First-principles data

At the rev-vdW-DF2 level, Rh(hfac)(CO)2* → Rh(hfac)(CO)* + CO* on Rh(211) with 11.2 B atoms nm⁻² preadsorbed (1.78 nm² cell, hfac: hexafluoroacetylacetonate) shows a Rh-C bond length in the transition state (breaking bond) of 2.69 Å, an absolute value of the transition-state imaginary frequency, frozen slab of 118 cm^-1, a net Bader charge of the adsorbate at the transition state of -0.86 e and a zero-point energy contribution to the forward activation barrier of -0.01 eV.